Calculated properties

| formula | space group | case | method | volume [Å³/atom] |
|---|---|---|---|---|
| Rb2AgRhH6 | P-3m1 | - | LAK | 16.8 |
| GaZr₆Sb | Pm3̄ | - | DFT-PBEsol | 20.8 |
| WHfV₂S₈ | Pmm2 | - | HSE06+D3(BJ) | 17.6 |
| Zn₂RuZr | P4/mmm | - | DFT-PBEsol | 15.4 |
| LaFCl₂ | C2/c | - | DFT-PBEsol | 23.4 |
| Nb3MoCo2 | Fmm2 | - | DFT-PBEsol | 14.7 |
| ordered TiNiGe₀.₅Si₀.₅ | R3m | - | DFT-r2SCAN | 14.5 |
| Pb₂HgBr₄ | C2/m | - | PET-OMAD-S (machine-learned potential) | 37.5 |
| ZnAl2HfN4 | I-42m | - | DFT-HSE06 | 11.9 |
| CdSiCl6 | R-3 | - | DFT-r2SCAN | 22.3 |
| Zn₃Ga₄Ba | P4/mmm | - | SG4 | 19.7 |
| BiTeBr | P63mc | - | DFT (LDA) | 32.5 |
| ordered Ga₀.₅Al₀.₅As₀.₇₅Sb₀.₂₅ | Cmm2 | - | GFN1-xTB (tight binding) | 23.9 |
| RbZn5 | P6/mmm | - | BEEF-vdW | 22.8 |
| Cd₂TlKF₄Cl₂ | I4mm | at p = 1 GPa | DFT (LDA) | 19.0 |
| In₂AuAg₃La₂Mg₂ | C2 | - | r2SCAN+SOC | 23.7 |
| Ta5Nb3Au2 | Amm2 | - | DFT-PBEsol | 17.4 |
| GaIn₂Cd₃P₃Se₃ | Cm | - | PET-OMat-S (machine-learned potential) | 26.9 |
| HgCuAgGeTe₄ | I4̄ | - | HSEsol | 29.3 |
| PtV₆Si | Pm3̄ | - | PET-OMAD-S (machine-learned potential) | 13.0 |
| Zn₂LaBaSi₂ | C2/m | - | DFT-r2SCAN | 24.6 |
| La2GaGe3 | C2 | - | DFT-r2SCAN | 23.8 |
| MgCd3Te2S2 | Fmm2 | - | AM05 | 29.4 |
| AlPt₃ | Fm3̄m | - | DFT-r2SCAN | 15.1 |